SrPd3O4 [Pm-3n], r2SCAN structure by LAK (remark: it has a gap, or nearly one, in some functional, so may be no metal) → ρλ at constant λ 134 ×10⁻¹⁶ Ω m²
GaAs (F-43m) with S on 6.25% of the As sites (1.4×10²¹ cm⁻³), periodic array of neutral dopants, at the undoped r2SCAN lattice, no spin-orbit coupling by r2SCAN (remark: not checked against measurements; the Fermi level is uncertain; the sampled k-points may miss some valleys) → EF − E_CBM 0.958 eV
free pair of neutral iron and molybdenum atoms, lowest-energy electronic state found by scalar-relativistic r2SCAN → HOMO energy at 1.2 Å -2.37 eV, HOMO energy at 1.3 Å -2.70 eV, HOMO energy at 1.4 Å -2.93 eV, HOMO energy at 1.5 Å -3.09 eV, HOMO energy at 1.6 Å -3.20 eV, HOMO energy at 1.8 Å -3.63 eV
gas-phase ion-pair formation e⁻ + Ta(NEt)F3 → Ta(NEt)F2⁺ + F⁻ + e⁻ by ωB97M-V//ωB97X-D3(BJ) (remark: not checked against measurements) → 0 K thermochemical threshold energy 11.11 eV
HfO2 in the polar orthorhombic phase (space group Pca2_1, No. 29) with uncompensated V_O on 1.56% of O sites, in-plane lattice fixed to that of the (111)-oriented polar phase under +2% biaxial strain, own lowest-energy orientation, Hf32O63 supercell by LDA (remark: not checked against measurements) → minimum pseudocubic lattice parameter 5.019 Å, length of the middle pseudocubic axis 5.022 Å, longest edge of the pseudocubic cell 5.225 Å
amorphous Ga-Zn oxide (Ga:Zn = 1:1), O atom (bonded to 2 Ga and 1 Zn; 3.58 Å from the defect) at an O vacancy (charge 0; the missing O was bonded to 2 Ga and 1 Zn; nearest metals Ga at 1.4 Å, Zn at 1.8 Å, Ga at 2.1 Å, Ga at 3.3 Å and Zn at 3.3 Å) by HSE06 on r2SCAN geometries (remark: such values missed their lab check; a learned potential made the glass) → ¹⁷O quadrupolar coupling constant C_Q 6.09 MHz
zircon-type HfSiO4, molybdenum incorporated on the hafnium sublattice (MoHf) by DD-RSH-CAM (remark: a further charge may be stable) → highest stable defect charge state 2 e
polar Pca2₁ orthorhombic ZrO2, (101) film, +2% biaxial strain, single domain, axis 1 = long axis, axis 3 ∥ P (fluorite reference) by r2SCAN (remark: not checked against measurements) → e33 -1.68 C m⁻², e31 -2.99 C m⁻², e32 -2.08 C m⁻², e15 -0.39 C m⁻², e24 0.78 C m⁻²
the gas-phase dissociative ionization e⁻ + BaCl2 → BaCl⁺ + Cl + 2 e⁻ by CCSD(T)//ωB97X-D3(BJ) (remark: not checked against measurements) → 0 K thermochemical threshold energy 9.93 eV
wurtzite-type GaN doped with beryllium on 4.17% of the cation sites and oxygen on 4.17% of the anion sites, zero external stress, random alloy modelled by one Ga46Be2N46O2 SQS by HSE06 (remark: not checked against measurements) → unit-cell dimension a 3.175 Å, c 5.150 Å
wurtzite GaN [#186], missing gallium atom (VGa), spin-polarized, total moment 2 μB at charge state -1 and 1 μB at charge state -2 by DD-r2SCAN → mass-weighted atomic displacement between the relaxed -1 and -2 charge states 1.69 amu^½ Å, largest single-atom relaxation between charge states -1 and -2 0.11 Å
gaseous Fe(C4H6)(CO)2, name: (butadiene)dicarbonyliron by ωB97M-V//ωB97X-D3(BJ) (remark: not checked against measurements; a ground state's spin is unsure) → vertical ionization energy 7.39 eV, adiabatic ionisation potential (AIP) 6.71 eV, adiabatic electron affinity EA_ad 1.46 eV
cubic RuAl [#221], step along [011] on the Al-ended (100) surface, unreconstructed, one layer high, from the vicinal (3 -1 1) surface with terraces 6.3 Å wide, third lowest-energy edge termination in PBEsol at midway chemical potentials, whose least coordinated atom is Al with 7 neighbours, with 1 fewer Al atom per period than the crystal and its terraces would have, for the Al atom with 10 neighbours within 3.09 Å by PBEsol → outward relaxation perpendicular to the vicinal surface relative to the bulk-terminated position -0.07 Å, mean bond strain with respect to the bulk crystal -0.8 %
polar orthorhombic (Pca2_1) ZrO2, Ge on 6.25% of cation sites, uncompensated O vacancies on 1.56% of O sites, zero external stress, random alloy modelled by one Zr30Ge2O63 SQS by PBEsol (remark: not checked against measurements) → VRH bulk modulus 188 GPa, Hill-averaged shear modulus 90 GPa
elementary step *SiI2CH2CHCH2 → *SiICH2CHCH2 + *I on the Ni/Si-terminated (010) facet of NiSi in the cell setting with b < a < c by rev-vdW-DF2 → transition-state Si–I bond length for the bond being broken 2.77 Å, ν_imag of the transition state (magnitude, slab frozen) 7 cm-1, net charge on the adsorbate at the saddle point (Bader partitioning) -1.15 e, ΔZPE‡ (forward) 0.00 eV
gaseous Hf(NH2)(NMe2), name: amido(dimethylamido)hafnium by ωB97M-V//ωB97X-D3(BJ) → multiplicity of the electronic ground state 1
Mg in place of one Al atom 5.5 Å below the Al-terminated γ-TiAl(110) surface, indices of the four-atom cell by RPBE on rescaled rev-vdW-DF2 geometries (remark: the same calculation in rev-vdW-DF2 missed its lab check on pure metals) → E_sub (Mg replacing Al, solid Mg and Al as references) 1.33 eV
Cu2O(100) with 5.6 bridging OH/nm² (model of native copper oxide), reaction C6H11* + H2O → C6H12O + H* at a full inhibitor layer of 3-hexyne (bound by hexyne + H* → C6H11*; 2.8 per nm²), 1.43 nm² surface unit cell, gas-phase pressure of 10 Pa by transition-state theory on rev-vdW-DF2//r2SCAN+rVV10 (remark: r2SCAN+rVV10 missed its lab check on layers' densities and losses; a higher saddle may lie on the way; with estimated vibrations) → common logarithm of the net per-site reaction rate in s⁻¹ at 150 °C, competition from other reactions ignored -17.6, common logarithm of the net per-site reaction rate in s⁻¹ at 250 °C, competition from other reactions ignored -14.1, common logarithm of the net per-site reaction rate in s⁻¹ at 350 °C, competition from other reactions ignored -11.8, common logarithm of the net per-site reaction rate in s⁻¹ at 450 °C, competition from other reactions ignored -10.0
CH3OH on N-terminated ε-TaN(10-11) by optB88-vdW//rev-vdW-DF2 (remark: the same calculation in rev-vdW-DF2 missed its lab check on binding energies) → G_ads (harmonic), 10 Pa, 200 °C -0.33 eV, G_ads (harmonic), 10 Pa, 300 °C -0.09 eV, G_ads (harmonic), 10 Pa, 400 °C 0.15 eV
an adlayer of atomic H on Al/Cu-terminated θ-CuAl2(101), 1.41 nm² cell by rev-vdW-DF2 (remark: the surface itself rearranges) → work function at a coverage of 14.9 per nm² 4.52 eV, mean Bader partial charge summed over each adsorbate, at 14.9 adsorbates per square nanometer -0.70 e, work function at a coverage of 17.1 per nm² 4.42 eV, mean Bader partial charge summed over each adsorbate, at 17.1 adsorbates per square nanometer -0.69 e, work function at a coverage of 23.4 per nm² 4.84 eV, mean Bader partial charge summed over each adsorbate, at 23.4 adsorbates per square nanometer -0.67 e
gas-phase dissociative ionization e⁻ + Nb(NtBu)F → NbF⁺ + NtBu + 2 e⁻ by PBE0-D3(BJ)//ωB97X-D3(BJ) (remark: not checked against measurements) → 0 K thermochemical threshold energy 12.58 eV
amorphous Ga2O3, O atom (bonded to 3 Ga; 2.65 Å from the defect) (the lower in coupling of 2 such) at interstitial H (charge -1; as H on metal; nearest metals Ga at 1.6 Å, Ga at 2.8 Å, Ga at 2.9 Å, Ga at 3.0 Å and Ga at 3.2 Å) by HSE06 on r2SCAN geometries (remark: such values missed their lab check; a learned potential made the glass; usually not the lowest form at this charge; the sign means little, as η is near 1) → ¹⁷O quadrupolar coupling constant C_Q 5.17 MHz
substitutional Cl_O in the a-SiO2-based stack between TaN(001) electrodes, O excess 4.0 nm⁻², 2.5 Å from the terminating plane of the electrode at interface 1, local bonding 1 Si + 1 Ta, density per area 8.0×10¹³ cm⁻² by r2SCAN (remark: one site in one model; not checked against measurements) → formation energy with EF at the electrode Fermi level, relative to Cl2 and O2 molecules 2.76 eV
aqueous-phase hydrolysis of the Si-N linkage by H3O⁺ in the Si(OH)3-NHBH2 cluster representing SiBN, associative pathway, 3 additional explicit waters, etchant concentration 1 mol/L by ωB97M-V/C-PCM//B3LYP-D4 (remark: this method missed its lab check; probably too high, as the hydronium must stay beside the bond; ωB97M-V's Si-N barriers are far below those from measured etch rates) → Gibbs free energy barrier at 25 °C (largest rise from the reactants or any preceding minimum) 88.6 kJ/mol, log10(k_Eyring/s⁻¹) per bond at 25 °C with 1 mol/L etchant -2.7